tetragonal Ag4In4Mg5 in I4/m; r2SCAN; reflectance (450 nm) 82 %; reflectance (550 nm) 82 %; reflectance (633 nm) 83 %; reflectance (650 nm) 83 %
CaLaPt2Ga2 in P-3m1; r2SCAN; reflectance (450 nm) 37 %; reflectance (550 nm) 48 %; reflectance (633 nm) 55 %; reflectance (650 nm) 57 %
YScCuGa in F-43m; r2SCAN; reflectance (450 nm) 43 %; reflectance (550 nm) 45 %; reflectance (633 nm) 51 %; reflectance (650 nm) 52 %
tetragonal Ca2CuNNi in P4/mmm; r2SCAN; reflectance (450 nm) 48 %; reflectance (550 nm) 47 %; reflectance (633 nm) 50 %; reflectance (650 nm) 51 %
cubic GeNi3 in Fm-3m; r2SCAN; reflectance (450 nm) 43 %; reflectance (550 nm) 50 %; reflectance (633 nm) 53 %; reflectance (650 nm) 55 %
hexagonal ruthenium trioxide in P6_322; r2SCAN; reflectance (450 nm) 56 %; reflectance (550 nm) 48 %; reflectance (633 nm) 56 %; reflectance (650 nm) 58 %
tetragonal Al2CuSe4 in I-42m; r2SCAN; reflectance (450 nm) 15 %; reflectance (550 nm) 11 %; reflectance (633 nm) 11 %; reflectance (650 nm) 11 %
tetragonal CoPt in I4_1/amd; r2SCAN; reflectance (450 nm) 62 %; reflectance (550 nm) 66 %; reflectance (633 nm) 67 %; reflectance (650 nm) 66 %
hexagonal Au4SnY in P6/mmm; r2SCAN; reflectance (450 nm) 67 %; reflectance (550 nm) 72 %; reflectance (633 nm) 75 %; reflectance (650 nm) 75 %
hexagonal Mn3W4 in P6/mmm; r2SCAN; reflectance (450 nm) 56 %; reflectance (550 nm) 59 %; reflectance (633 nm) 60 %; reflectance (650 nm) 61 %
monoclinic AgPd4Se in P2_1/m; r2SCAN; reflectance (450 nm) 53 %; reflectance (550 nm) 57 %; reflectance (633 nm) 60 %; reflectance (650 nm) 60 %
rhombohedral Au2Pt in R-3m; r2SCAN; reflectance (450 nm) 57 %; reflectance (550 nm) 63 %; reflectance (633 nm) 66 %; reflectance (650 nm) 67 %
orthorhombic GaRu2Sc2 in Immm; r2SCAN; reflectance (450 nm) 53 %; reflectance (550 nm) 54 %; reflectance (633 nm) 52 %; reflectance (650 nm) 52 %
tetragonal LaNRu2Si2 in I4/mmm; r2SCAN; reflectance (450 nm) 42 %; reflectance (550 nm) 40 %; reflectance (633 nm) 40 %; reflectance (650 nm) 39 %
hexagonal C2GaGeMn4 in P-6m2; r2SCAN; reflectance (450 nm) 47 %; reflectance (550 nm) 53 %; reflectance (633 nm) 53 %; reflectance (650 nm) 52 %
Sr2Sn3Ge in Imm2; r2SCAN; reflectance (450 nm) 49 %; reflectance (550 nm) 47 %; reflectance (633 nm) 40 %; reflectance (650 nm) 39 %